First-principles data

With r²SCAN+rVV10, we obtain for ordered Hf0.5Zr0.5SSe (C2/m) a volumetric mass density of 5.630 g/cm^3, a ⟨dNN⟩ of 2.594 Å, an a of 13.69 Å, a unit-cell edge length b of 3.703 Å, a length of lattice vector c of 6.424 Å and a conventional-cell β of 117.0 deg.
Calculations on AlMoC (P4/nmm) with DFT (PBEsol) yield a volume per atom of 12.5 A^3/atom.
Calculations on ZrLi2K2Te4 (C222) with DFT (PBEsol) yield a lowest zone-centre optic mode frequency (negative when imaginary) of 31.02 cm-1, a mean high-frequency relative permittivity of 5.307 and a directionally averaged long-wavelength refractive index of 2.304.
Calculations on RuLaSr2O6 (P-1) with DFT (r2SCAN) (remark: not the ground state) yield a formation energy of -2.62 eV/atom.
Calculations on Y2In2Se5S (Cm) with r²SCAN+D3(BJ) yield a formation energy of -1.43 eV/atom.
Calculations on TiMo2C3 (I4/mmm) with RPA@r²SCAN yield a formation energy of -0.28 eV/atom.
Calculations on InZr2N MAX phase with WC yield an electronic density of states near the Fermi level (within about 0.2 eV) of 0.413 states/eV per atom.
Calculations on Zn2AgCuRb2Se4 (C2/m) (uniaxial strain ε = -2.4% along [100]) with hybrid DFT (HSE06) yield a calculated lowest direct bandgap of 2.824 eV.
Calculations on PtNi2Al3 (P4/mmm) with hybrid DFT (HSE06) yield an electronic density of states near the Fermi level (within about 0.2 eV) of 0.296 states/eV per atom.
With PBEsol+DMFT, we obtain for Y2VFeO2Se4 (C2/m) a maximum dynamically screened moment of a d shell in the paramagnetic state of 2.092 μB and a largest unscreened (instantaneous) d-shell local moment of 2.404 μB.
Calculations on TiCu3 (P4/mmm) with BEEF-vdW yield a formation energy of -0.01 eV/atom.
With hybrid DFT (HSE06), we obtain for MgGeSbAsO8 (Cm) (remark: doubtful: two programs disagree under PBEsol) a calculated energy band gap of 3.29 eV.
Calculations on NiTi3Co4 (Im-3m) with DFT (PBEsol) yield a net magnetic moment μ of 0.11 μB/atom.
Calculations on CdZnMg4O6 (C2/m) with DFT (PBEsol) yield a mean high-frequency relative permittivity of 3.999 and a directionally averaged long-wavelength refractive index of 2.000.
With RS-DDH, we obtain for GaInO3 (Cmc21) (uniaxial strain ε = -1.5% along [100]) a calculated energy band gap of 4.18 eV. In the lab, unstrained GaInO3 (β-Ga2O3 type, C2/m) shows a band gap of 3.3 eV (approximate).
With PET-OMat-S (machine-learned potential), we obtain for ZnSc2O4 (R3m) a Voigt–Reuss–Hill shear modulus of 58.59 GPa, an isotropic Young's modulus in the Voigt–Reuss–Hill (VRH) scheme of 155.3 GPa, a C11 of 251.9 GPa, a C12 of 144.1 GPa, a C13 of 84.82 GPa and a C33 of 222.0 GPa.
Calculations on SrPdCuGe2 (I-4m2) with PET-OMAD-S (machine-learned potential) yield a formation energy of -0.57 eV/atom.
With DFT (PBEsol), we obtain for RbKO (F-43m) a lowest zone-centre optic mode frequency (negative when imaginary) of 130.5 cm-1, a mean high-frequency relative permittivity of 3.401, a directionally averaged long-wavelength refractive index of 1.844 and a birefringence Δn (ne − no) of 0.000.
Calculations on NiPtGeSi (Pmm2) (under 2.5 GPa) with DFT (r2SCAN) yield a longest Pt bond length in the first coordination shell of 2.846 Å and a (V − V0)/V0 of -1.576 %.
Calculations on Ag2ZnGeSe4 (I-42m) with DFT (r2SCAN) yield a formation energy of -0.37 eV/atom.
With PET-OMAD-S (machine-learned potential), we obtain for frankdicksonite (BaF2) a directionally averaged lattice thermal conductivity κL at 300 K of 5.609 W m⁻¹ K⁻¹ and an average lattice thermal conductivity of the isotopically pure crystal at 300 K of 5.620 W m⁻¹ K⁻¹. Measurements on it find a thermal conductivity of 0.109 W/(cm K), or 10.9 W/(m K) (single crystal, 305 K).
With HSE06+D3, we obtain for LiH3SO (C2/m) a mean nearest-neighbour distance of O of 0.963 Å and a mean nearest-neighbour distance of S of 1.392 Å.
With optB88-vdW, we obtain for antifluorite Li2O (strained +4.5% in shear between [001] and [110]) a strain energy Es of 2.991 meV atom⁻¹ and a shear stress component of 2.589 GPa.
Calculations on ordered In0.5Ga0.5Se (P3m1) (under 1 GPa) with HSE06+D3 yield a lowest zone-centre optic mode frequency (negative when imaginary) of 18.51 cm-1.
With DFT (PBEsol), we obtain for MgCdZn5S7 (R3m) a hole effective mass (harmonic mean over directions) of 0.546 mₑ.
With DD-RSH-CAM, we obtain for SnZnCu2S4 (I-4) a calculated energy band gap of 1.67 eV.
Calculations on Rb2NbSeCl5 (I4mm) (at 6 GPa) with DFT (PBEsol) (remark: doubtful) yield a total (electronic + ionic) dielectric constant of 8.5.
Calculations on ordered PbS0.6Se0.4 (R-3m) with SevenNet-l3i5 (machine-learned potential) yield a formation energy of -0.55 eV/atom.
With SOGGA11, we obtain for SnPd2Ni (P4/mmm) a volume per atom of 15.7 A^3/atom.
Calculations on ordered Cd0.75Mg0.25S0.25Te0.75 (R3m) with PET-OMAD-S (machine-learned potential) yield a Voigt–Reuss–Hill shear modulus of 13.04 GPa, an isotropic Young's modulus in the Voigt–Reuss–Hill (VRH) scheme of 35.41 GPa, a C11 of 62.72 GPa, a C12 of 31.92 GPa, a C13 of 28.92 GPa and a C33 of 69.08 GPa.
With DFT (PBEsol), we obtain for V3NbIr4 (I4/mmm) a C33 of 441.4 GPa, a C44 of 161.2 GPa, a Poisson's ratio νH in the Hill approximation of 0.310, an aggregate compressional wave velocity VP of 5.559 km s⁻¹, a transverse wave speed cT in a polycrystalline solid of 2.918 km s⁻¹ and a θD from the mean sound velocity of 403.0 K.
With DFT (r2SCAN), we obtain for ordered In1.5Ga0.5O3 (Cmc21) (under 12 GPa) a total (electronic + ionic) dielectric constant of 13.1.